First-principles data

Within CCSD(T)//ωB97X-D3(BJ), the gas-phase dissociative ionization e⁻ + GeMe3(SiH3) → GeMe3⁺ + SiH3 + 2 e⁻ (remark: not checked against measurements) is found to have a thermochemical threshold energy at 0 K of 9.51 eV.

Within r2SCAN-D4//PBE0-D3(BJ), the gas-phase reaction Ti(NEt2)4 + NH3 → Ti(NH2)(NEt2)3 + HNEt2 (remark: not checked against measurements; the barrier from the reactants' complex may be much higher) is found to have an activation enthalpy at 298 K (one step, from separated reactants) of 52.4 kJ/mol.

An In atom (bonded to 6 O; 3.95 Å from the defect) at an O vacancy holding two H (charge +2; as one H on metal and a hydroxyl; the missing O was bonded to 1 In and 3 Zn; nearest metals Zn at 2.0 Å, Zn at 2.3 Å, Zn at 2.4 Å, In at 2.4 Å and Zn at 3.2 Å) in amorphous indium zinc oxide with an atomic In:Zn ratio of 1:3 was studied in r2SCAN (remark: not checked against measurements; a learned potential made the glass; without the cell's charged background, about 0.2 eV higher per unit of positive charge; with the core hole its sign may differ), where its initial-state In 1s binding-energy shift (relative to its element's mean in the defect-free film) equals -0.12 eV and its initial-state In 1s binding-energy shift (relative to the same atom without the defect) equals 0.07 eV.

Within optB88-vdW//rev-vdW-DF2, the adsorption system BH2OC(CH3)(CHC(CH3)(O)) on ruthenium (0001) (remark: the same calculation in rev-vdW-DF2 missed its lab check on binding energies) is found to have a harmonic free energy of adsorption at 10 Pa (200 °C) of -1.11 eV, a harmonic free energy of adsorption at 10 Pa (300 °C) of -0.79 eV and a harmonic free energy of adsorption at 10 Pa (400 °C) of -0.48 eV.